{"compound": "RbIn2TlSe4", "space_group": "P-6m2", "method": "PBEsol", "remark": "doubtful", "total (electronic + ionic) dielectric constant": 20.4}
{"compound": "CaB2O4", "space_group": "Cccm", "method": "r2SCAN", "total (electronic + ionic) dielectric constant": 7.7}
{"compound": "InAl3PAs3", "space_group": "Pmm2", "system": "-1% [010] uniaxial strain", "method": "PBEsol", "remark": "doubtful", "total (electronic + ionic) dielectric constant": 12.4}
{"compound": "In2AlGaS4", "space_group": "C2", "method": "PBEsol", "total (electronic + ionic) dielectric constant": 22.4}